DFT results

Compound; System; Method; Remark; E_ads before reaction (negative = bound) [eV]; Energy of the product relative to the separated reactants [eV]
α-quartz SiO2(0001) at an F density of 9.7 per nm²; etch step (*O)2SiF2 + CF3(g) → (*O)SiF2(CF3) + *O• (CF3• breaking the Si-O back bond, from the Si side), 1.44 nm² slab cell; ωB97M-V//r²SCAN+rVV10; not checked against measurements; -0.16; 2.41